r2SCAN+D3 with independent particles and HSE06's gap, where absorption reaches 1 per μm predicts that LuSb3F12 (space group Cm) (gap: HSE06, wavelength: 589, thickness: 500) (remark: by direct transitions alone, 0.26 eV above the indirect gap) has a photon energy at α = 1 × 10⁴ cm⁻¹ of 6.33 eV. r2SCAN with independent particles and HSE06's gap, where absorption reaches 1 per μm predicts that CdTiO3 (cadmium metatitanate) (space group R3c) (gap: HSE06, wavelength: 589, thickness: 500) has a photon energy at α = 1 × 10⁴ cm⁻¹ of 4.15 eV. r2SCAN+rVV10 with independent particles and HSE06's gap, where absorption reaches 1 per μm predicts that RbAuBr4 (space group P21/c) (gap: HSE06, wavelength: 589, thickness: 500) (remark: by direct transitions alone, 0.12 eV above the indirect gap) has a photon energy at α = 1 × 10⁴ cm⁻¹ of 2.55 eV. r2SCAN with independent particles and HSE06's gap, where absorption reaches 1 per μm predicts that K2HfS3 (space group C2/m) (gap: HSE06, wavelength: 589, thickness: 500) (remark: by direct transitions alone, 0.18 eV above the indirect gap) has a photon energy at α = 1 × 10⁴ cm⁻¹ of 3.62 eV. r2SCAN+rVV10 with independent particles and HSE06's gap, where absorption reaches 1 per μm predicts that CsVCl6 (space group R-3m) (gap: HSE06, wavelength: 577, thickness: 500) (remark: by direct transitions alone, 0.21 eV above the indirect gap) has a photon energy at α = 1 × 10⁴ cm⁻¹ of 1.82 eV. r2SCAN+rVV10 with independent particles and HSE06's gap, where absorption reaches 1 per μm predicts that tetragonal silver mercuric iodide (gap: HSE06, wavelength: 450, thickness: 500) has a photon energy at α = 1 × 10⁴ cm⁻¹ of 2.24 eV. r2SCAN with independent particles and HSE06's gap, where absorption reaches 1 per μm predicts that Sr2PI2 (space group C2/m) (gap: HSE06, wavelength: 589, thickness: 500) (remark: by direct transitions alone, 0.04 eV above the indirect gap) has a photon energy at α = 1 × 10⁴ cm⁻¹ of 1.78 eV. r2SCAN+D4 with independent particles and HSE06's gap, where absorption reaches 1 per μm predicts that YTeI (space group C2/m) (gap: HSE06, wavelength: 589, thickness: 500) has a photon energy at α = 1 × 10⁴ cm⁻¹ of 2.19 eV. r2SCAN with independent particles and G0W0's gap, where absorption reaches 1 per μm gives RbNa2BO3 (space group Pmmn) (gap: G0W0, wavelength: 589, thickness: 500) (remark: by direct transitions alone, 0.99 eV above the indirect gap) a photon energy at α = 1 × 10⁴ cm⁻¹ of 7.46 eV. r2SCAN with independent particles and HSE06's gap, where absorption reaches 1 per μm gives Pa2O4S (space group R-3m) (gap: HSE06, wavelength: 589, thickness: 500) (remark: by direct transitions alone, 0.19 eV above the indirect gap) a photon energy at α = 1 × 10⁴ cm⁻¹ of 2.56 eV. r2SCAN+rVV10 with independent particles and HSE06's gap, where absorption reaches 1 per μm gives ZnIn2S4 (space group Pc) (gap: HSE06, wavelength: 589, thickness: 500) a photon energy at α = 1 × 10⁴ cm⁻¹ of 2.75 eV. r2SCAN with independent particles and HSE06's gap, where absorption reaches 1 per μm predicts that K2PbNi2(CN)4 (space group Fmm2) (gap: HSE06, wavelength: 589, thickness: 500) (remark: by direct transitions alone, 0.24 eV above the indirect gap) has a photon energy at α = 1 × 10⁴ cm⁻¹ of 0.92 eV. r2SCAN+rVV10 with independent particles and HSE06's gap, where absorption reaches 1 per μm gives TlCu2NbS4 (space group Ama2) (gap: HSE06, wavelength: 470, thickness: 500) a photon energy at α = 1 × 10⁴ cm⁻¹ of 2.64 eV. r2SCAN+U with independent particles and HSE06's gap, where absorption reaches 1 per μm gives Li3FeNbO5 (space group Cm) (gap: HSE06, wavelength: 589, thickness: 500) (remark: by direct transitions alone, 1.01 eV above the indirect gap) a photon energy at α = 1 × 10⁴ cm⁻¹ of 3.19 eV. r2SCAN with independent particles and G0W0's gap, where absorption reaches 1 per μm gives NaRhO2 (space group Fd-3m) (gap: G0W0, wavelength: 589, thickness: 500) a photon energy at α = 1 × 10⁴ cm⁻¹ of 3.15 eV. r2SCAN with independent particles and HSE06's gap, where absorption reaches 1 per μm gives Ca2CdAsP (space group Cmc21) (gap: HSE06, wavelength: 589, thickness: 500) a photon energy at α = 1 × 10⁴ cm⁻¹ of 2.00 eV. r2SCAN with independent particles and HSE06's gap, where absorption reaches 1 per μm predicts that Ca2CuZn2P3 (space group P63/mmc) (gap: HSE06, wavelength: 589, thickness: 500) (remark: by direct transitions alone, 1.45 eV above the indirect gap) has a photon energy at α = 1 × 10⁴ cm⁻¹ of 2.33 eV. r2SCAN+rVV10 with independent particles and r2SCAN+rVV10's gap, where absorption reaches 1 per μm gives AgCoS2 (space group R-3m) (gap: own, wavelength: 2000, thickness: 500) (remark: by direct transitions alone, 0.63 eV above the indirect gap) a photon energy at α = 1 × 10⁴ cm⁻¹ of 1.22 eV. r2SCAN with independent particles and HSE06's gap, where absorption reaches 1 per μm gives BaLa2ThO6 (space group P-3m1) (gap: HSE06, wavelength: 589, thickness: 500) (remark: by direct transitions alone, 0.13 eV above the indirect gap) a photon energy at α = 1 × 10⁴ cm⁻¹ of 4.67 eV. r2SCAN with independent particles and HSE06's gap, where absorption reaches 1 per μm predicts that BeGaAsTe (space group P1) (gap: HSE06, wavelength: 589, thickness: 500) (remark: by direct transitions alone, 0.34 eV above the indirect gap) has a photon energy at α = 1 × 10⁴ cm⁻¹ of 2.48 eV. r2SCAN+rVV10 with independent particles and HSE06's gap, where absorption reaches 1 per μm gives KTlCl2 (space group P4/mmm) (gap: HSE06, wavelength: 589, thickness: 500) a photon energy at α = 1 × 10⁴ cm⁻¹ of 3.43 eV. r2SCAN with independent particles and G0W0's gap, where absorption reaches 1 per μm predicts that La2SeS2 (space group Pnma) (gap: G0W0, wavelength: 589, thickness: 500) (remark: 0.77 eV above the gap) has a photon energy at α = 1 × 10⁴ cm⁻¹ of 2.62 eV. r2SCAN+rVV10 with independent particles and HSE06's gap, where absorption reaches 1 per μm gives Rb2NaLiTe2 (space group P-4m2) (gap: HSE06, wavelength: 589, thickness: 500) (remark: by direct transitions alone, 0.07 eV above the indirect gap) a photon energy at α = 1 × 10⁴ cm⁻¹ of 3.07 eV. r2SCAN with independent particles and HSE06's gap, where absorption reaches 1 per μm predicts that Na3As-type trisodium phosphide (gap: HSE06, wavelength: 589, thickness: 500) has a photon energy at α = 1 × 10⁴ cm⁻¹ of 1.25 eV.